According to TASK on r2SCAN+rVV10 geometries, HfS<sub>2</sub>, P-3m1 phase, with 4.17% of Hf replaced by Re (6.2 × 10^20 cm^-3) (non-SOC calculation, bulk layered phase, ordered array of charge-neutral dopants, undoped lattice constants from r2SCAN+rVV10) (remark: not checked against measurements) has a mean position of the majority-spin Re d level within the valence band, referenced to E<sub>v</sub> of -0.12 eV, a bottom of the majority-spin Re d level in the valence band (above the valence band edge) of -0.26 eV, a maximum energy of the majority-spin Re d level in the valence band, relative to the valence band maximum of 0.01 eV, an occupation of the majority-spin Re d level in the valence band of 100 % and a share on Re of the majority-spin Re d level in the valence band of 42 %.